We ran r2SCAN+rVV10 on the (101) SrGaAlSe₄ surface in P4/nbm, #125 (12.0 Å film) and found that its surface energy is 0.7 J/m2. When the (100) surface of CsCu2Cl2I in P21/m (14.1 Å film) is calculated with r2SCAN, the surface energy is 0.1 J/m2. When the (112̄0) KCuTe surface in P6₃/mmc, #194 (4.4 Å film) is calculated with LDA (remark: doubtful: it includes the strain energy of another functional's geometry), the surface energy is 0.5 J/m2. We ran PBEsol on the (100) Sc₂SnO₂ surface in I4/mmm, #139 (7.1 Å film) and found that its surface energy is 0.9 J/m2. When the (010) Ba₂CaTaO₆ surface in C2/m, #12 (5.9 Å film) is calculated with r2SCAN (remark: doubtful: it includes the strain energy of another functional's geometry), the surface energy is 1.1 J/m2. We ran PBEsol on the (100) Zr₅NbC₅ surface in C2/m, #12 (9.8 Å film) and found that its surface energy is 3.7 J/m2. We ran r2SCAN+D3(BJ)-ATM on the (010) CaNbBi₂O₈ surface in Cmmm, #65 (10.7 Å film) and found that its surface energy is 0.7 J/m2. We ran mBEEF on the (112̄0) SrZnGa surface in P6₃/mmc, #194 (9.1 Å film) (remark: doubtful: it includes the strain energy of another functional's geometry) and found that its surface energy is 0.9 J/m2. We ran r2SCAN+D4+SOC on the (112̄0) MgCd₃STe₃ surface in P3m1, #156 (8.9 Å film) (remark: doubtful: it includes the strain energy of another functional's geometry) and found that its surface energy is 0.3 J/m2. We ran optB88-vdW on the (010) KTlCdSnTe₄ surface in I222, #23 (12.6 Å film) (remark: doubtful: it includes the strain energy of another functional's geometry) and found that its surface energy is 0.3 J/m2. When the (112̄0) CsHgTlCl₆ surface in P312, #149 (3.4 Å film) is calculated with r2SCAN, the surface energy is 0.1 J/m2. When the (010) NbRh surface in P2₁/m, #11 (9.1 Å film) is calculated with r2SCAN, the surface energy is 2.4 J/m2. When the (11-20) surface of CsMoTeO6 in P312 (5.4 Å film) is calculated with PBEsol, the surface energy is 0.3 J/m2. We ran EAM (force field) on the (110) NiAu surface in P4/nmm, #129 (8.0 Å film) and found that its surface energy is 1.3 J/m2. We ran r2SCAN on the (110) surface of PdCd in P4/mmm (10.6 Å film) and found that its surface energy is 1.1 J/m2. When the (100) SrMgGe surface in Pnma, #62 (11.6 Å film) is calculated with optPBE-vdW (remark: doubtful: it includes the strain energy of another functional's geometry), the surface energy is 1.1 J/m2. When the (11-20) surface of MgCdHg2Te4 in R3m (9.2 Å film) is calculated with PBEsol, the surface energy is 0.2 J/m2. We ran vdW-DF2 on the (010) Tl₅Cl₃Br₂ surface in C2/m, #12 (4.4 Å film) (remark: doubtful: it includes the strain energy of another functional's geometry) and found that its surface energy is 0.2 J/m2. We ran MACE-MPA-0 (machine-learned potential) on the (001) CrAsSe surface in P2₁3, #198 (12.1 Å film) and found that its surface energy is 0.6 J/m2. We ran SOGGA on the (100) CaCuSn surface in P4/nmm, #129 (8.9 Å film) (remark: doubtful: it includes the strain energy of another functional's geometry) and found that its surface energy is 1.0 J/m2. We ran PBEsol on the (100) surface of SrPdNiSb2 in P4/nmm (4.5 Å film) and found that its surface energy is 0.8 J/m2. When the (100) ZrTiAs₂Te₂ surface in Imm2, #44 (5.4 Å film) is calculated with HSE06 (remark: doubtful: it includes the strain energy of another functional's geometry), the surface energy is 0.9 J/m2. We ran r2SCAN on the (010) surface of CaBi2O4 in Fdd2 (8.9 Å film) (remark: doubtful: it includes the strain energy of another functional's geometry) and found that its surface energy is 0.5 J/m2. When the (110) surface of Au4CuGa2 in Pbam (10.9 Å film) is calculated with HSE06 (remark: doubtful: it includes the strain energy of another functional's geometry), the surface energy is 0.8 J/m2. When the (112̄0) NaCd₄As₃ surface in R3̄m, #166 (6.7 Å film) is calculated with LDA (remark: doubtful: it includes the strain energy of another functional's geometry), the surface energy is 0.6 J/m2. When the (112̄0) NaLi₄NBr₂ surface in R3̄m, #166 (9.5 Å film) is calculated with MACE-MPA-0 (machine-learned potential), the surface energy is 0.3 J/m2. We ran r2SCAN on the (11-20) surface of Ba2SrZn2Ga2 in R-3m (9.0 Å film) and found that its surface energy is 0.6 J/m2. When the (112̄0) CoNi₂InSb surface in P6̄m2, #187 (8.2 Å film) is calculated with SCAN+rVV10 (remark: doubtful: it includes the strain energy of another functional's geometry), the surface energy is 1.2 J/m2. When the (010) Ba₂SiO₂S₂ surface in P2₁/m, #11 (9.1 Å film) is calculated with r2SCAN, the surface energy is 0.5 J/m2. We ran r2SCAN+SOC on the (010) K₃LaF₆ surface in C2/m, #12 (10.0 Å film) (remark: doubtful: it includes the strain energy of another functional's geometry) and found that its surface energy is 0.3 J/m2. We ran PBEsol on the (101̄0) MgY₂Rh₃ surface in P3̄m1, #164 (8.1 Å film) and found that its surface energy is 1.7 J/m2. We ran r2SCAN on the (101̄0) Mg₃RhCu₂ surface in P3̄m1, #164 (3.8 Å film) and found that its surface energy is 1.3 J/m2.